Simulation summary

spinel ZnCr2S4 (Fd-3m) was studied in BLYP, where its highest spin moment of any atom equals 3.012 μ_B.
A (001)-oriented surface of NiWO4 (P2/c, monoclinic) (7.4 Å thick) was studied in HSE06, where its highest spin moment of any atom equals 1.726 μ_B.